Calculated properties

Calculations on a free-standing 0.44 nm thick (110) film of Ru2Al3 (space group I4/mmm) (2 atomic layers, 300 K, current along [1-1-1]) with PBEsol + non-self-consistent spin-orbit coupling on rescaled r²SCAN geometries (remark: not checked against measurements; functionals differ widely on its moments) yield a ballistic conductance per unit width for a Fermi level shift of -0.2 eV of 4.50 G₀/nm, a ballistic conductance per unit width for a Fermi level shift of -0.1 eV of 3.83 G₀/nm, a ballistic conductance per unit width for a Fermi level shift of +0.1 eV of 2.86 G₀/nm and a ballistic conductance per unit width for a Fermi level shift of +0.2 eV of 3.30 G₀/nm.

With PBEsol + non-self-consistent spin-orbit coupling on rescaled r²SCAN geometries, we obtain for a substrate-free layer, 0.72 nm thick, parallel to the (0001) plane of hexagonal TaN (space group P-6m2) (5-atomic-layer slab, Ta termination on both surfaces, ordered F overlayer adsorbed on the upper one at a coverage of 6.7 atoms/nm², 300 K, current ∥ [11-20]) (remark: not checked against measurements; functionals differ widely on its moments) a ballistic conductance per unit width for a Fermi level shift of -0.2 eV of 5.39 G₀/nm, a ballistic conductance per unit width for a Fermi level shift of -0.1 eV of 4.92 G₀/nm, a ballistic conductance per unit width for a Fermi level shift of +0.1 eV of 3.62 G₀/nm and a ballistic conductance per unit width for a Fermi level shift of +0.2 eV of 2.87 G₀/nm.

With PBEsol on rescaled r²SCAN geometries, we obtain for a substrate-free layer, 1.09 nm thick, parallel to the (112) plane of tetragonal NbP (space group I4₁md) (asymmetric slab of 10 atomic layers, ordered N adlayer of 3.4 atoms/nm² on the Nb-terminated top surface, T = 300 K, transport along [11-1]) (remark: not checked against measurements; functionals differ widely on its moments; very sensitive to the Fermi level) a ballistic conductance per unit width for a Fermi level shift of -0.2 eV of 1.53 G₀/nm, a ballistic conductance per unit width for a Fermi level shift of -0.1 eV of 2.03 G₀/nm, a ballistic conductance per unit width for a Fermi level shift of +0.1 eV of 2.99 G₀/nm and a ballistic conductance per unit width for a Fermi level shift of +0.2 eV of 3.22 G₀/nm.

With PBEsol on rescaled r²SCAN geometries, we obtain for a substrate-free layer, 0.63 nm thick, parallel to the (110) plane of cubic PtAl₂ (space group Fm-3m) (3-layer slab at 300 K, current in the [001] direction) (remark: not checked against measurements) a ballistic conductance divided by width (Gb/W) of 7.14 G₀/nm, a ballistic conductance per unit cross-sectional area of 0.885 ×10¹⁵ S/m², a ballistic conductance per unit area relative to bulk of 0.959 and a relative conductivity σ/σ_bulk (constant-τ approximation, same τ for both) of 0.674.

With RPBE on rescaled r²SCAN geometries, we obtain for a substrate-free layer, 1.83 nm thick, parallel to the (101) plane of tetragonal Al₃Ti (space group I4/mmm) (D0_22, 21-layer slab, both surfaces Al-terminated, cleavage plane 0.87 Å above the next Al plane, T = 300 K, transport along [010]) (remark: not checked against measurements) a ballistic conductance per unit width for a Fermi level shift of -0.2 eV of 11.9 G₀/nm, a ballistic conductance per unit width for a Fermi level shift of -0.1 eV of 11.0 G₀/nm, a ballistic conductance per unit width for a Fermi level shift of +0.1 eV of 8.72 G₀/nm and a ballistic conductance per unit width for a Fermi level shift of +0.2 eV of 7.63 G₀/nm.

Calculations on a substrate-free layer, 1.13 nm thick, parallel to the (10-10) plane of hexagonal VSi₂ (space group P6₂22) (atomic layers: 17, termination: Si on both faces, as-cut spacing to next Si layer: 0.64 Å, temperature: 300 K, transport direction: [1-210]) with PBEsol on rescaled r²SCAN geometries (remark: not checked against measurements; functionals differ widely on its moments) yield a ballistic conductance divided by width (Gb/W) of 4.91 G₀/nm, a ballistic conductance per unit cross-sectional area of 0.336 ×10¹⁵ S/m², a ballistic conductance per unit area relative to bulk of 0.781 and a relative conductivity σ/σ_bulk (constant-τ approximation, same τ for both) of 0.557.

Calculations on a substrate-free layer, 0.29 nm thick, parallel to the (110) plane of tetragonal Ta₂Si (space group I4/mcm) (3-atomic-layer slab, both surfaces Ta-terminated, unrelaxed spacing of 0.75 Å to the subsurface Si layer, T = 300 K, transport along [001]) with RPBE on rescaled r²SCAN geometries (remark: not checked against measurements; the relaxation wasn't fully converged; functionals differ widely on its moments; another spin state competes) yield a ballistic conductance per unit width for a Fermi level shift of -0.2 eV of 4.05 G₀/nm, a ballistic conductance per unit width for a Fermi level shift of -0.1 eV of 4.02 G₀/nm, a ballistic conductance per unit width for a Fermi level shift of +0.1 eV of 3.61 G₀/nm and a ballistic conductance per unit width for a Fermi level shift of +0.2 eV of 3.23 G₀/nm.

With r²SCAN on rescaled PBEsol geometries, we obtain for a substrate-free layer, 1.13 nm thick, parallel to the (111) plane of cubic Pt (space group Fm-3m) (thickness: 5 atomic layers, top-side adsorbate: ordered Cl at 7.5 atoms/nm², temperature: 300 K, transport direction: [10-1]) (remark: not checked against measurements; the adsorbed atoms are so close that they probably repel and overlap) a ballistic conductance per unit width for a Fermi level shift of -0.2 eV of 20.9 G₀/nm, a ballistic conductance per unit width for a Fermi level shift of -0.1 eV of 21.6 G₀/nm, a ballistic conductance per unit width for a Fermi level shift of +0.1 eV of 16.9 G₀/nm and a ballistic conductance per unit width for a Fermi level shift of +0.2 eV of 14.7 G₀/nm.

Calculations on a free-standing 3 nm thick (10-10) film of Pd2Al3 (space group P-3m1) (25 atomic layers, both faces Al-terminated, 300 K, current along [0001]) with DFT-r2SCAN (remark: not checked against measurements) yield a ballistic conductance per unit width for a Fermi level shift of -0.2 eV of 13.9 G₀/nm, a ballistic conductance per unit width for a Fermi level shift of -0.1 eV of 12.7 G₀/nm, a ballistic conductance per unit width for a Fermi level shift of +0.1 eV of 12.5 G₀/nm and a ballistic conductance per unit width for a Fermi level shift of +0.2 eV of 13.1 G₀/nm.

With DFT-r2SCAN, we obtain for a free-standing 1.13 nm thick (110) film of CoSi2 (space group Fm-3m) (6 atomic layers, with 5 N atoms/nm² adsorbed in an ordered layer on the top face, 300 K, current along [001]) (remark: not checked against measurements; the adsorbed layer is unstable against desorbing as molecules) a ballistic conductance per unit width for a Fermi level shift of -0.2 eV of 5.63 G₀/nm, a ballistic conductance per unit width for a Fermi level shift of -0.1 eV of 5.53 G₀/nm, a ballistic conductance per unit width for a Fermi level shift of +0.1 eV of 7.21 G₀/nm and a ballistic conductance per unit width for a Fermi level shift of +0.2 eV of 7.22 G₀/nm.

With DFT-r2SCAN, we obtain for a substrate-free layer, 0.61 nm thick, parallel to the (11-20) plane of trigonal Cu₂Al₃ (space group P-3m1) (3-layer slab at 300 K, current in the [0001] direction) (remark: not checked against measurements) a ballistic conductance per unit width for a Fermi level shift of -0.2 eV of 4.22 G₀/nm, a ballistic conductance per unit width for a Fermi level shift of -0.1 eV of 4.37 G₀/nm, a ballistic conductance per unit width for a Fermi level shift of +0.1 eV of 4.55 G₀/nm and a ballistic conductance per unit width for a Fermi level shift of +0.2 eV of 4.60 G₀/nm.

Calculations on a substrate-free layer, 0.64 nm thick, parallel to the (11-20) plane of hexagonal Al₃Ir (space group P6₃/mmc) (3-layer slab at 300 K, current in the [0001] direction) with DFT-r2SCAN (remark: not checked against measurements) yield a ballistic conductance per unit width for a Fermi level shift of -0.2 eV of 3.66 G₀/nm, a ballistic conductance per unit width for a Fermi level shift of -0.1 eV of 3.14 G₀/nm, a ballistic conductance per unit width for a Fermi level shift of +0.1 eV of 3.47 G₀/nm and a ballistic conductance per unit width for a Fermi level shift of +0.2 eV of 3.02 G₀/nm.

Calculations on a substrate-free layer, 0.92 nm thick, parallel to the (010) plane of orthorhombic Ni₂Si (space group Pnma) (5-layer slab at 300 K, current in the [100] direction) with DFT-r2SCAN (remark: not checked against measurements) yield a ballistic conductance divided by width (Gb/W) of 7.17 G₀/nm, a ballistic conductance per unit cross-sectional area of 0.601 ×10¹⁵ S/m², a ballistic conductance per unit area relative to bulk of 0.883 and a relative conductivity σ/σ_bulk (constant-τ approximation, same τ for both) of 0.603.

With DFT-r2SCAN, we obtain for a substrate-free layer, 2.97 nm thick, parallel to the (110) plane of cubic AuAl₂ (space group Fm-3m) (14-layer slab at 300 K, current in the [001] direction) (remark: not checked against measurements) a ballistic conductance per unit width for a Fermi level shift of -0.2 eV of 23.6 G₀/nm, a ballistic conductance per unit width for a Fermi level shift of -0.1 eV of 23.7 G₀/nm, a ballistic conductance per unit width for a Fermi level shift of +0.1 eV of 22.2 G₀/nm and a ballistic conductance per unit width for a Fermi level shift of +0.2 eV of 21.4 G₀/nm.

Calculations on a free-standing 0.62 nm thick (111) film of NiSi2 (space group Fm-3m) (6 atomic layers, both faces Si-terminated and cut 0.78 Å above the next Ni layer, 300 K, current along [10-1]) with DFT-r2SCAN (remark: not checked against measurements; magnetic here, unlike the bulk, perhaps spuriously; another spin state competes) yield a ballistic conductance divided by width (Gb/W) of 4.48 G₀/nm, a ballistic conductance per unit cross-sectional area of 0.559 ×10¹⁵ S/m², a ballistic conductance per unit area relative to bulk of 1.01 and a percentage of ballistic conductance carried by majority-spin electrons of 65 %.

Calculations on a substrate-free layer, 0.57 nm thick, parallel to the (001) plane of tetragonal TaP (space group I4₁md) (thickness: 4 atomic layers, termination: asymmetric (Ta on top), top-side adsorbate: ordered O at 9 atoms/nm², temperature: 300 K, transport axis: in-plane <100> with the lower conductance) with PBEsol on rescaled r²SCAN geometries (remark: not checked against measurements) yield a ballistic conductance per unit width for a Fermi level shift of -0.2 eV of 3.11 G₀/nm, a ballistic conductance per unit width for a Fermi level shift of -0.1 eV of 2.94 G₀/nm, a ballistic conductance per unit width for a Fermi level shift of +0.1 eV of 3.14 G₀/nm and a ballistic conductance per unit width for a Fermi level shift of +0.2 eV of 3.27 G₀/nm.

Calculations on a substrate-free layer, 1.1 nm thick, parallel to the (100) plane of tetragonal CuAl₂ (space group I4/mcm) (11 atomic planes, both surfaces truncated at the Al plane 1.09 Å above the next Al plane, ordered array of 3.5 H adatoms per nm² on the upper surface, current in the [001] direction at 300 K) with RPBE on rescaled r²SCAN geometries (remark: not checked against measurements; partly reconstructed from the ideal cut) yield a ballistic conductance divided by width (Gb/W) of 11.7 G₀/nm, a ballistic conductance per unit cross-sectional area of 0.808 ×10¹⁵ S/m², a ballistic conductance per unit area relative to bulk of 0.716, a relative conductivity σ/σ_bulk (constant-τ approximation, same τ for both) of 0.543 and a G_bal/G_bal,clean along the same crystal direction of 0.808.

Calculations on a substrate-free layer, 1.14 nm thick, parallel to the (110) plane of cubic Cu (space group Fm-3m) (thickness: 9 atomic layers, top-side adsorbate: ordered O at 5.5 atoms/nm², temperature: 300 K, transport direction: [1-10]) with DFT-r2SCAN (remark: not checked against measurements) yield a ballistic conductance divided by width (Gb/W) of 9.68 G₀/nm, a ballistic conductance per unit cross-sectional area of 0.659 ×10¹⁵ S/m², a ballistic conductance per unit area relative to bulk of 0.561, a relative conductivity σ/σ_bulk (constant-τ approximation, same τ for both) of 0.387 and a G_bal/G_bal,clean along the same crystal direction of 0.563.

Calculations on a free-standing 0.65 nm thick (11-20) film of MoP (space group P-6m2) (4 atomic layers, with 5.6 F atoms/nm² adsorbed in an ordered layer on the top face, 300 K, current along [1-100]) with PBEsol on rescaled r²SCAN geometries (remark: not checked against measurements) yield a ballistic conductance divided by width (Gb/W) of 1.41 G₀/nm, a ballistic conductance per unit cross-sectional area of 0.170 ×10¹⁵ S/m², a ballistic conductance per unit area relative to bulk of 0.274, a relative conductivity σ/σ_bulk (constant-τ approximation, same τ for both) of 0.0640 and a G_bal/G_bal,clean along the same crystal direction of 0.436.

Calculations on a substrate-free layer, 0.59 nm thick, parallel to the (001) plane of tetragonal TaAs (space group I4₁md) (thickness: 4 atomic layers, termination: asymmetric (Ta on top), top-side adsorbate: ordered O at 8.4 atoms/nm², temperature: 300 K, transport axis: in-plane <100> with the lower conductance) with PBEsol on rescaled r²SCAN geometries (remark: not checked against measurements) yield a ballistic conductance per unit width for a Fermi level shift of -0.2 eV of 3.50 G₀/nm, a ballistic conductance per unit width for a Fermi level shift of -0.1 eV of 2.96 G₀/nm, a ballistic conductance per unit width for a Fermi level shift of +0.1 eV of 3.09 G₀/nm and a ballistic conductance per unit width for a Fermi level shift of +0.2 eV of 3.23 G₀/nm.

With PBEsol + non-self-consistent spin-orbit coupling on rescaled r²SCAN geometries, we obtain for a substrate-free layer, 0.71 nm thick, parallel to the (111) plane of cubic Au (space group Fm-3m) (thickness: 3 atomic layers, top-side adsorbate: ordered Cl at 6.8 atoms/nm², temperature: 300 K, transport direction: [10-1]) (remark: not checked against measurements; the adsorbed atoms are so close that they probably repel and overlap) a ballistic conductance divided by width (Gb/W) of 6.08 G₀/nm, a ballistic conductance per unit cross-sectional area of 0.666 ×10¹⁵ S/m², a ballistic conductance per unit area relative to bulk of 0.727, a relative conductivity σ/σ_bulk (constant-τ approximation, same τ for both) of 0.455 and a G_bal/G_bal,clean along the same crystal direction of 0.665.

Calculations on a substrate-free layer, 1.06 nm thick, parallel to the (110) plane of cubic OsAl (space group Pm-3m) (5-layer slab at 300 K, current in the [001] direction) with PBEsol + non-self-consistent spin-orbit coupling on rescaled r²SCAN geometries (remark: not checked against measurements) yield a ballistic conductance divided by width (Gb/W) of 13.8 G₀/nm, a ballistic conductance per unit cross-sectional area of 1.01 ×10¹⁵ S/m², a ballistic conductance per unit area relative to bulk of 0.833 and a relative conductivity σ/σ_bulk (constant-τ approximation, same τ for both) of 0.589.

With PBEsol + non-self-consistent spin-orbit coupling on rescaled r²SCAN geometries, we obtain for a substrate-free layer, 1.18 nm thick, parallel to the (001) plane of tetragonal W₂N (space group I4₁/amd) (18 atomic layers, both faces W-terminated and cut 0.14 Å above the next N layer, T = 300 K, current along the more conductive in-plane <100> axis) (remark: not checked against measurements) a ballistic conductance per unit width for a Fermi level shift of -0.2 eV of 10.3 G₀/nm, a ballistic conductance per unit width for a Fermi level shift of -0.1 eV of 11.2 G₀/nm, a ballistic conductance per unit width for a Fermi level shift of +0.1 eV of 10.7 G₀/nm and a ballistic conductance per unit width for a Fermi level shift of +0.2 eV of 10.3 G₀/nm.

With PBEsol on rescaled r²SCAN geometries, we obtain for a free-standing 1.28 nm thick (100) film of NiSi (space group Pnma) (20 atomic layers, both faces Si-terminated and cut 0.87 Å above the next Ni layer, with 5.4 Cl atoms/nm² adsorbed in an ordered layer on the top face, 300 K, current along [010]) (remark: not checked against measurements) a ballistic conductance per unit width for a Fermi level shift of -0.2 eV of 8.96 G₀/nm, a ballistic conductance per unit width for a Fermi level shift of -0.1 eV of 8.58 G₀/nm, a ballistic conductance per unit width for a Fermi level shift of +0.1 eV of 8.48 G₀/nm and a ballistic conductance per unit width for a Fermi level shift of +0.2 eV of 8.37 G₀/nm.